r²SCAN ΔSCF on r²SCAN+rVV10 geometries predicts that a C atom (bonded to 2 H, N and C) of intact adsorbed HNEtMe on Ir(111), with a quarter layer of O in fcc hollows (2×2) (coverage 0.98 per nm²) (remark: its lab check passed, but had no case like this) has an E_B(C 1s) (E_F = 0, calibrated to one experimental line) of 285.19 eV.

rev-vdW-DF2 predicts that SiCl4 on the Si-terminated tetragonal MoSi2(112) surface at an initial F coverage of 14.5 atoms/nm² (1.24 nm² surface supercell) (remark: the surface itself rearranges; the layer has a lower arrangement that the search missed; may include a further rebuilding of the surface) has a largest Cl-Si bond length inside the adsorbate of 2.06 Å.

harmonic transition-state theory on rev-vdW-DF2 gives the reaction SiH3CH3* → SiH2CH3* + H* on Ru/Si-terminated CsCl-type RuSi(110) precovered with 13.4 O per nm² (0.97 nm² surface supercell) (remark: this method missed its lab check on clean surfaces' barriers; the layer has a lower arrangement that the search missed; the surface itself rearranges; counts from the reactant's rearranged layer; the top may be too high, as its layer is in a higher form than the reactant's; may include a further rebuilding of the surface; the barrier may be too low, as DFT didn't follow the whole path) a base-10 logarithm of the reaction probability per incident gas molecule at 300 °C, if not blocked by the layer of -14.1.

ωB97X-D3(BJ) gives the gas-phase protolysis NiCp(NO) + HCl → NiCl(NO) + CpH (remark: spin-contaminated) a Ni–Cl internuclear separation for the new bond in the first-listed product of 2.07 Å, a MBO(Ni–Cl) for the new bond in the first product of 1.08 and a partial atomic charge (Hirshfeld) on Ni in product 1 of 0.26 e.

rev-vdW-DF2 predicts that a layer of adsorbed CH3O on aluminum-terminated Ni2Al3 (10-11) (1.21 nm² surface supercell) (remark: the surface itself rearranges; at best metastable in rev-vdW-DF2; the program warned about an electronic state; may be far too high, as forms that rebuild the surface were set aside) has a work function of the adsorbate-covered surface at 12.4 per nm² of 2.15 eV and a mean net charge per adsorbate from Bader analysis, coverage 12.4 per nm² of -0.92 e.

rev-vdW-DF2 gives the reaction ZrHCp2Cl* → ZrCp2Cl* + H* on Al-terminated D023-ZrAl3(110) (remark: this method missed its lab check; an earlier saddle may be higher) a forward activation barrier from the adsorbed reactant of 0.67 eV.

transition-state theory with Eckart tunneling on ωB97M-V//ωB97X-D3(BJ) predicts that the gas-phase reaction of RhH(CO)3 with HF giving the oxidative-addition product RhH2F(CO)3 (remark: this method missed its lab check on rates; may be far slower at low pressure) has a log10 rate constant (cm3 molecule-1 s-1, 100 °C, high-P limit) of -31.7, a log10 rate constant (cm3 molecule-1 s-1, 200 °C, high-P limit) of -27.8, a log10 rate constant (cm3 molecule-1 s-1, 300 °C, high-P limit) of -25.2 and a log10 rate constant (cm3 molecule-1 s-1, 400 °C, high-P limit) of -23.3.

rev-vdW-DF2 gives the band of the C-H stretch of CH bonded to two C and Ru (the lower in wavenumber of 2 such; 2 modes per cell) at the reacting site after the step Ru(chd)(CO)3 → Ru(chd)(CO)2* + CO (chd = 1,3-cyclohexadiene) on β-Si3N4(0001) surface terminated with 6.0 NH2 and 6.0 NH per nm² (1.5 nm² supercell) (remark: not checked against measurements; the product may have lower forms) an IR intensity per cell with the field normal to the surface of 0.4 km/mol.

r²SCAN predicts that an F-decorated As vacancy near the interface of In0.5Ga0.5As grown pseudomorphically on InP(001) (depth in In0.5Ga0.5As = 0.8 Å, relative to interface 1) (remark: one site in one model; one charge is only metastable; its depth differs with its charge; the same calculation in HSE06 missed its lab check) has a trap energy E_T − E_V for the +2/0 transition, with respect to the In0.5Ga0.5As valence band of -0.04 eV and a trap energy E_T − E_V for the +1/0 transition, with respect to the In0.5Ga0.5As valence band of -0.36 eV.

optB88-vdW on rev-vdW-DF2 geometries predicts that an ordered monolayer of the thiol C12H26S (R-SH → RS* + H*, R = dodecyl, H* on a surface anion) on bare RuO2(110) (remark: not checked against measurements; r2SCAN+rVV10's magnetism here may be an artefact; a small difference, which magnifies errors; at one density or more, a packing that reacted further is lower, so the layer may not last; at one density or more, without spin, though the layer may be magnetic) has a ΔE_rxn per additional molecule for a coverage change from 3.40 to 5.10 nm⁻² (exothermic if negative) of -2.5 eV.

HSE06 on r²SCAN geometries gives an O atom (bonded to 1 In and 2 Ga at 1.84 to 2.14 Å) (the higher in coupling of 2 such) in amorphous In-Ga oxide (In:Ga = 1:5) (defect-free, quenched sample 3) (remark: such values missed their lab check; a learned potential made the glass) an oxygen-17 quadrupolar coupling C_Q of 6.06 MHz.

PBEsol predicts that the band of the Ga-O stretch of OH bonded to Ga (mixed with the antisymmetric Ga-N stretch of NH bonded to three Ga; 6 modes per cell) on (OH + H)/GaN(10-10) at full coverage (one OH atop each surface Ga, one H atop each surface N) (1.0 nm² supercell) has an intensity-weighted band centre (harmonic) of 622 cm^-1.

r²SCAN+rVV10//rev-vdW-DF2 gives the AlH2* → AlH* + H* step on a η2-CuAl(001) slab with Al/Cu termination, Miller indices referred to axes b < c < a (remark: the same calculation in rev-vdW-DF2 missed its lab check) a forward activation barrier from the adsorbed reactant of 0.60 eV.

HSE06 on r²SCAN geometries predicts that an O atom (bonded to 1 In and 3 Zn; 3.01 Å from the defect) at interstitial H (charge -1; as H on metal; nearest metals Zn at 1.7 Å, In at 1.9 Å, Zn at 2.2 Å, Zn at 3.3 Å and Zn at 3.3 Å) in amorphous oxide with a metal composition of In:Ga:Zn = 5:1:6 (remark: such values missed their lab check; a learned potential made the glass; usually not the lowest form at this charge) has an oxygen-17 quadrupolar coupling C_Q of -1.06 MHz.

r²SCAN predicts that tungsten at an interstitial site (W_{i}) in α-aluminum oxide (No. 167) (total magnetization (μB): 1 for q = -1, 0 for q = -2) (remark: one charge is never the lowest (negative U); this method missed its lab check) has a (-/2-) thermodynamic transition level above the valence band edge of 6.12 eV and a (-/2-) thermodynamic transition level below the conduction band edge of 1.03 eV.

HSE06 predicts that a defect pair of lithium on the gallium site and chlorine on the oxygen site (Li_{Ga}–Cl_{O}) in β-gallium(III) oxide (No. 12) (charge 0, spin 1/2, on the Ga site with 4 O at a mean 1.84 Å and the O site with 3 Ga at a mean 1.91 Å, about C1 symmetry, nucleus: O with 1 Li at 1.88 Å and 2 Ga at 1.89 to 2.00 Å, with the most spin) has a PAW-sphere p spin population of the atom of 0.652 electrons.

G0W0@ωB97X-D3(BJ)//ωB97X-D3(BJ) gives gaseous HfCpCl (name: chloro(cyclopentadienyl)hafnium) (remark: not checked against measurements; a ground state's spin is unsure; spin-contaminated) an IE of occupied level 7, numbered from the top with degenerate levels merged of 14.3 eV, an IE of occupied level 8, numbered from the top with degenerate levels merged of 18.1 eV, an IE of occupied level 9, numbered from the top with degenerate levels merged of 18.6 eV, an IE of occupied level 10, numbered from the top with degenerate levels merged of 23.1 eV, an IE of occupied level 11, numbered from the top with degenerate levels merged of 23.7 eV and an IE of occupied level 12, numbered from the top with degenerate levels merged of 27.6 eV.

harmonic transition-state theory on optB88-vdW//rev-vdW-DF2 predicts that splitting of Mo(CH2CHCHCH2)3* into Mo(CH2CHCHCH2)2* and CH2CHCHCH2* on the (110) face of molybdenum with preadsorbed oxygen at 11.4 × 10¹⁴ cm⁻² (1.75 nm² surface supercell) (remark: the same calculation in rev-vdW-DF2 missed its lab check on clean surfaces' barriers; the layer has a lower arrangement that the search missed; the barrier may be far too high, as the path may not begin at the reactant's lowest pose; the layer rearranges into a higher form than its reference, and a lower one may exist; any barrier to entering the layer is left out; only an estimate, as no saddle converged; may be too fast, as any rise to the separated fragments isn't counted) has a base-10 logarithm of the reaction probability per incident gas molecule at 300 °C, if not blocked by the layer of -3.7.

HISS gives a defect pair of an arsenic monovacancy and nitrogen on the arsenic site (V_{As}–N_{As}) in gallium(III) arsenide (total magnetization (μB): 0 for q = +1, 1 for q = 0) (remark: one charge is never the lowest (negative U); such values missed their lab check) a photon energy of vertical emission on electron capture at charge +1, if radiative of 0.13 eV, a vertical absorption energy for exciting an electron from the defect at charge 0 to the conduction band of 1.26 eV, a vertical emission energy for recombination of a valence band hole with the defect in charge state 0 of 0.46 eV and a Franck-Condon photoionization energy for hole release from charge +1 of 1.59 eV.

r²SCAN with semicore states gives an amorphous oxide with a metal composition of In:Ga:Zn = 2:1:3 (free of defects) (remark: such values missed their lab check; a learned potential made the glass) a mean absolute ¹⁷O quadrupolar coupling constant C_Q averaged over 7 quenched samples of 3.11 MHz, an average magnitude of the ¹⁷O quadrupole coupling constant C_Q, lowest of 7 melt-quenched structures of 2.89 MHz, a maximum over 7 quenched structures of the average absolute quadrupolar coupling C_Q for ¹⁷O of 3.20 MHz, a 1σ of the mean absolute ¹⁷O C_Q over 7 quenched samples of 0.11 MHz, an average absolute ⁶⁷Zn quadrupole coupling constant C_Q over 7 quenched models of 22.1 MHz and a lowest average absolute ⁶⁷Zn quadrupole coupling constant C_Q of 7 quenched models of 19.6 MHz.

G0W0@ωB97X-D3(BJ)//ωB97X-D3(BJ) predicts that gaseous SiCl2(NMe2) (name: dichloro(dimethylamido)silicon) (remark: not checked against measurements) has an IE of occupied level 1, numbered from the top with degenerate levels merged of 8.1 eV, an IE of occupied level 2, numbered from the top with degenerate levels merged of 9.5 eV, an IE of occupied level 3, numbered from the top with degenerate levels merged of 10.2 eV, an IE of occupied level 4, numbered from the top with degenerate levels merged of 11.7 eV, an IE of occupied level 5, numbered from the top with degenerate levels merged of 12.0 eV and an IE of occupied level 6, numbered from the top with degenerate levels merged of 12.3 eV.

HISS gives a vacancy of O next to interstitial H in monoclinic HfO2 (P21/c) (on the O site with 4 Hf neighbours at a mean 2.20 Å, net spin 0 μB at charge -1 and 1 μB at charge -2) (remark: such barriers missed their lab check, and real ones can be far lower) a ΔE_b for electron capture, q = -1 (classical, from potential energy curves along the configuration coordinate) of 0.05 eV and an E_b (Marcus), electron capture, q = -1 of 0.05 eV.

PBEsol on HSE06 geometries predicts that the mean line of the regular O atoms inside the amorphous SiO2 in a stack of SiO2 on 3C-SiC(001) (remark: one small model of the interface) has an atom-to-atom standard deviation σ of the O 1s chemical shift (initial state) of 0.16 eV.

HSE06 predicts that a Ge vacancy near the interface of pseudomorphic Si on Si0.75Ge0.25(001) (in Si0.75Ge0.25, 2.1 Å from interface 1, bonded to 4 Si atoms) (remark: one site in one model; a nearby site is lower; a lower state of another sort isn't counted; this method missed its lab check) has a trap energy E_T − E_V for the +1/0 transition, with respect to the Si0.75Ge0.25 valence band of 0.03 eV, an E_c − E(+1/0), Si0.75Ge0.25 of 0.98 eV, a thermodynamic transition level ε(+1/0) relative to the Si valence band maximum of 0.19 eV, a trap depth below the Si conduction band, +1/0 transition of 0.79 eV, a trap energy E_T − E_V for the 0/-1 transition, with respect to the Si0.75Ge0.25 valence band of 0.47 eV and an E_c − E(0/-1), Si0.75Ge0.25 of 0.54 eV.